First-principles data

We ran r²SCAN on Ta3Mo (space group Cmmm, orthorhombic) and found that its volume is 17.4 Å³ per atom.
When the (100) surface of LiAg3O4 (space group P2/m) is calculated with r²SCAN, the surface energy is 0.33 J/m².
When Mg14CdBi (space group P-6m2, hexagonal) is calculated with r²SCAN, the formation energy is -0.03 eV per atom.
We ran HSE06 on Zn3WN4 (space group Pmn21, orthorhombic) and found that its volume is 12.3 Å³ per atom.